DFT results

At the GGA-PBE level, Al4HfC4 (P-3m1) shows a density of states within about 0.4 eV of the Fermi level of 0.110 states/eV per atom.
According to GGA-PBEsol, rhombohedral BaTiO3 (biaxially strained by -3% in the (0001) plane) has a mean in-plane stress, positive in tension of -11.68 GPa.
According to DFT-LDA, Y2Sc5InN8 (P4/mmm) (remark: doubtful: the gap is so narrow that the bands may be crossed or inverted) has a calculated band gap of 0.11 eV.
According to PET-OMat-S (machine-learned potential), CoPdNi2 (R3m) (remark: without LO-TO splitting) has a highest zone-center phonon frequency of 279 cm⁻¹.
At the GGA-PBE level, Ru3CoAl6 (P3m1) (uniaxial strain ∥ [1-100]: +1%, transverse dimensions constant) shows a density of states within about 0.2 eV of the Fermi level of 0.516 states/eV per atom.
According to GLLB-SC, a two-dimensional crystal of HfZrN2I2 has a calculated smallest direct gap of 2.876 eV.
At the GGA-PBE level, Sc3Ga2AlN6 (P3m1) (-1.5% biaxial strain in the (0001) plane) (remark: doubtful) shows a hole mass (harmonic mean over directions) of 0.715 m_e.
According to MACE-MPA-0 (machine-learned potential), SrSc2PbO6 (P4/mmm) has an elastic constant C44 of 29.24 GPa.